H transfer to the surface (N(CH3)2* → CH3NCH2* + H*) on the Si-terminated Mo3Si(110) slab with a preadsorbed O layer of 11.8 atoms nm⁻², surface cell area 1.35 nm² | harmonic transition-state theory on optB88-vdW//rev-vdW-DF2 (remark: the same calculation in rev-vdW-DF2 missed its lab check on clean surfaces' barriers; the surface itself rearranges; the layer has a lower arrangement that the search missed) | log₁₀ of the forward rate constant kf (s⁻¹) at 200 °C 3.1 | log₁₀ of the forward rate constant kf (s⁻¹) at 300 °C 4.7 | log₁₀ of the forward rate constant kf (s⁻¹) at 400 °C 5.9